First-principles data

orthorhombic Y3ScSb4 (#65)
functional: r2SCAN+rVV10
interband ε2 (3 eV): 12
interband ε2 (5 eV): 10

orthorhombic La2(CN2)NI (#65)
functional: r2SCAN
mean Bader basin volume (La): 20.6 Å³
mean Bader basin volume (C): 6.5 Å³
mean Bader basin volume (N): 17.1 Å³
mean Bader basin volume (I): 39.4 Å³

trigonal EuRuTeO6 (#163)
functional: r2SCAN
states at the Fermi level per eV per atom of its element (Eu 5d): 0.022
states at the Fermi level per eV per atom of its element (Eu 4f): 2.92
states at the Fermi level per eV per atom of its element (Ru 4d): 1.18
states at the Fermi level per eV per atom of its element (Te 5s): 0.017
states at the Fermi level per eV per atom of its element (Te 5p): 0.020
states at the Fermi level per eV per atom of its element (O 2p): 0.078

Mg8Ag6In (R-3)
functional: r2SCAN
nearest neighbours (Mg–Ag): 2.78 Å
nearest neighbours (Ag–In): 2.84 Å